Q: What does PBEsol give for L12 AuCu3 (space group Pm-3m)?
A: The ν (Hill average) is 0.353, the isotropic aggregate V_P is 4.411 km s⁻¹, the transverse acoustic velocity v_T in polycrystalline form is 2.101 km s⁻¹ and the θ_D^el is 299.4 K.
Experimentally, it has a Debye temperature of 284 K.

Task: estimate the rev-vdW-DF2 result for HfPt3 (space group Pm-3m) (on the lattice of CrPt3).
Answer: ν (Hill average) 0.310, isotropic aggregate V_P 5.266 km s⁻¹, transverse acoustic velocity v_T in polycrystalline form 2.765 km s⁻¹ and θ_D^el 375.6 K

Q: What does r2SCAN give for cubic TlYbBr3 (space group Pm-3m, #221)?
A: The ν (Hill average) is 0.297.

Task: estimate the AM05 result for cubic ZnTiF6 (space group Fm-3m, #225).
Answer: ν (Hill average) 0.326, isotropic aggregate V_P 6.595 km s⁻¹, transverse acoustic velocity v_T in polycrystalline form 3.348 km s⁻¹ and θ_D^el 455.4 K

Q: What does PBEsol give for CoIrAgCu (space group Pmm2)?
A: The ν (Hill average) is 0.363, the isotropic aggregate V_P is 4.633 km s⁻¹, the transverse acoustic velocity v_T in polycrystalline form is 2.149 km s⁻¹ and the θ_D^el is 304.0 K.

Task: estimate the MACE-MPA-0 (machine-learned potential) result for TaInF3 (space group Pm-3m).
Answer: ν (Hill average) 0.440

Q: What does PBEsol give for orthorhombic CoPtAgCu (space group Pmm2, #25) (in the CoNiAgCu lattice)?
A: The ν (Hill average) is 0.377, the isotropic aggregate V_P is 5.316 km s⁻¹, the transverse acoustic velocity v_T in polycrystalline form is 2.359 km s⁻¹ and the θ_D^el is 343.4 K.

Q: What does PBEsol give for cubic Cs2KMoBr6 (space group Fm-3m, #225)?
A: The ν (Hill average) is 0.332, the isotropic aggregate V_P is 2.508 km s⁻¹, the transverse acoustic velocity v_T in polycrystalline form is 1.259 km s⁻¹ and the θ_D^el is 127.6 K.

Q: What does PBEsol give for cubic Ti5Ni3 (space group Im-3m, #229)?
A: The ν (Hill average) is 0.417, the isotropic aggregate V_P is 5.481 km s⁻¹, the transverse acoustic velocity v_T in polycrystalline form is 2.063 km s⁻¹ and the θ_D^el is 291.3 K.

Task: estimate the r2SCAN result for zinc blende MgSe.
Answer: ν (Hill average) 0.335, isotropic aggregate V_P 4.690 km s⁻¹, transverse acoustic velocity v_T in polycrystalline form 2.338 km s⁻¹ and θ_D^el 263.1 K

Q: What does r2SCAN give for cubic Ta7Co (space group Pm-3, #200)?
A: The ν (Hill average) is 0.329, the isotropic aggregate V_P is 4.473 km s⁻¹, the transverse acoustic velocity v_T in polycrystalline form is 2.257 km s⁻¹ and the θ_D^el is 291.1 K.

Q: What does PBEsol give for orthorhombic TaFe2B (space group Cmcm, #63)?
A: The ν (Hill average) is 0.256, the isotropic aggregate V_P is 6.354 km s⁻¹, the transverse acoustic velocity v_T in polycrystalline form is 3.637 km s⁻¹ and the θ_D^el is 546.3 K.